DFT results

Calculations on the (Hᵢ + Mg_Hf) complex in monoclinic HfO₂ [P2₁/c, no. 14] (most stable configuration of each charge state) with DD-r2SCAN (remark: the pair may not be bound; not checked against measurements) yield a transition level above valence band (-1/-3) of 5.21 eV, a pressure coefficient of the transition level's height above the valence band (-1/-3) of 23 meV/GPa and a pressure coefficient of the transition level's depth below the conduction band (-1/-3) of -15 meV/GPa.